| Formula | Space group | Functional | Lowest optical phonon at the zone centre (negative if imaginary) [cm⁻¹] |
|---|---|---|---|
| BaSrW2O8 | I-4 | PET-OMat-S (machine-learned potential) | 61.34 |
| 4H-Au | P63/mmc | DFT (PBE) | 24.04 |